DFT results

Compound	Space group	System	Method	Remark	Result
bare NiAl(110)	-	Cl atom (bonded to Al, and to Al of the surface) of intact adsorbed AlMe2Cl, coverage 1.08 per nm²	r²SCAN ΔSCF on r²SCAN+rVV10 geometries	not checked against measurements	core-level Cl 2p3/2 binding-energy shift (relative to Cl bonded to Al in gaseous AlMe2Cl, after adding the adsorbate-free surface's work function) -1.87 eV; initial-state part of the Cl 2p3/2 shift (relative to Cl bonded to Al in gaseous AlMe2Cl, after adding the adsorbate-free surface's work function) 0.85 eV; final-state (screening) part of the Cl 2p3/2 shift (relative to Cl bonded to Al in gaseous AlMe2Cl, after adding the adsorbate-free surface's work function) -2.72 eV
O vacancy near the interface of HfO₂/SiO₂ on Si(001)	-	1.1 Å into the amorphous HfO2 from interface 2, the first interface of SiO2 with HfO2, total charge +1, reaction: H in the O vacancy → the vacancy + H on a nearby anion	r²SCAN + transition-state theory with a kT/h prefactor	one path at one site in one model; the products have a lower arrangement; not checked against measurements	log10 k_r (s⁻¹, ZPE-corrected, T = 125 °C) 8.6; log10 k_r (s⁻¹, ZPE-corrected, T = 400 °C) 10.6
atomic iodine adsorbed as a layer on Si-terminated NiSi₂(111)	-	1.15 nm² cell	rev-vdW-DF2	not checked against measurements	mean energy of formation per adsorbate from I2(g) at 0.9 per nm² -1.40 eV; mean energy of formation per adsorbate from I2(g) at 1.7 per nm² -1.41 eV; mean energy of formation per adsorbate from I2(g) at 2.6 per nm² -1.39 eV; mean energy of formation per adsorbate from I2(g) at 3.5 per nm² -1.33 eV; mean energy of formation per adsorbate from I2(g) at 4.3 per nm² -1.28 eV; mean energy of formation per adsorbate from I2(g) at 5.2 per nm² -1.23 eV
MoOCl₄ on an otherwise clean Ru(0001) surface	-	coverage 0.99 per nm², reacted: split into MoOCl (on Ru) and 3 × Cl (on Ru), 3 Mo-Cl bonds opened	r²SCAN+rVV10	-	nonlocal dispersion component of E_ads -0.96 eV
Ga₂O₃ in the amorphous state	-	Ga atom (bonded to 4 O; to 5 O without the defect; 2.25 Å from the defect) at an O vacancy (charge 0; the missing O was bonded to 3 Ga; nearest metals Ga at 1.5 Å, Ga at 1.6 Å, Ga at 2.2 Å, Ga at 3.4 Å and Ga at 3.5 Å)	r2SCAN meta-GGA	such values missed their lab check; a learned potential made the glass; the sign means little, as η is near 1	nuclear quadrupole coupling constant C_Q of ⁷¹Ga 19.5 MHz; asymmetry parameter η of the electric field gradient tensor 0.98
wurtzite GaN with 4.17% Y on the cation sublattice	-	stress-free, one quasi-random Ga46Y2N48 cell, single domain	DFT-LDA	not checked against measurements	piezoelectric constant e33 0.94 C/m2; piezoelectric constant e31 -0.50 C/m2; piezoelectric constant e15 -0.34 C/m2; clamped-film piezoelectric coefficient e31,f -0.77 C/m2
gas-phase formation of GaHF₂ and SiH₃SiH₂F from GaF₃ and Si₂H₆ via ligand exchange	-	-	PBE0-D3(BJ)//ωB97X-D3(BJ)	not checked against measurements	ΔH of reaction at 298 K -61.0 kJ mol⁻¹
surface reaction Al(CH₃)F₂_ads → Al(CH₃)F_ads + F_ads on single-crystal Rh(111)	-	-	optB88-vdW//rev-vdW-DF2	this method puts whole depositions too far uphill	surface reaction energy ΔE, each adsorbate in its own cell 0.89 eV
gas-phase reaction Ni(EtCp)2 → NiH(EtCp) + cyclo[C(CHCH3)CHCHCHCH]	-	-	ωB97M-V//PBE0-D3(BJ)	not checked against measurements	molar reaction enthalpy at 298 K 263.1 kJ mol⁻¹
interstitial cobalt within the layer of free-standing single-layer 2H-WS₂	-	-	HSE06 hybrid DFT	the same atoms are lower as another defect; such sites, shapes and spins missed their lab check	total spin moment, charge state +2 1 Bohr magnetons; shortest Co–W interatomic distance at charge +2 2.21 Å; Bader charge of the Co atom in charge state +2 0.25 e; total spin moment, charge state +1 2 Bohr magnetons; shortest Co–S interatomic distance at charge +1 2.08 Å; Bader charge of the Co atom in charge state +1 0.50 e
diamond-cubic Ge	Fd-3m	K on Ge's site	HSE06 hybrid DFT	an unsure finite-size correction; a charge may not be stable; not converged with the cell's size; this method missed its lab check on levels	zero-phonon energy for hole capture at a centre of charge -2 0.54 eV
gas-phase reaction [La(NH2)3]2 → 2 La(NH2)3	-	-	ωB97M(2)//PBE0-D3(BJ)	not checked against measurements	ΔH_298K of dissociation 247.7 kJ mol⁻¹